compound & symmetry & case & theory & result \\
\hline
Mg$_2$ZnGa$_4$ & I4/mmm & - & r2SCAN meta-GGA & net moment 0.00 μB/atom \\
CuAl$_3$O$_2$N$_2$ & P$\bar{3}$m1 & - & r²SCAN+rVV10 & energy of formation -1.94 eV/atom \\
CoAuO$_2$ & R$\bar{3}$m & - & DFT (PBEsol) & bulk modulus 216 GPa \\
MgRh$_2$Sn$_4$ & R$\bar{3}$m & - & DFT (PBEsol) & bulk modulus 82 GPa \\
SmBi$_3$O$_6$ & R3 & - & PBEsol, with HSE06's band energies & acoustic phonons' share of the electrons' resistance, to the nearest 5% 5 %; momentum relaxation time of electrons 8 fs; electron mobility from full matrix elements, along the best axis 19 cm²/(V s); size of the Seebeck coefficient with 10¹⁸ electrons per cm³, by that model 580 μV/K; electrons' density-of-states mass on HSE06's bands 3.13 mₑ; electron mobility in the basal plane, where the crystal is tetragonal, trigonal or hexagonal 19 cm²/(V s) \\
KLiBa2Ir2O9 & P63/mmc & (10-10) surface & r2SCAN meta-GGA & ionization energy 4.26 eV \\
CsK$_2$Na$_3$Mo$_6$O$_{12}$ & P$\bar{3}$m1 & - & r²SCAN+U & shear modulus 60 GPa; Young's modulus 153 GPa \\
TaMo$_2$Si$_6$ & C222 & - & r2SCAN meta-GGA & net moment 0.00 μB/atom \\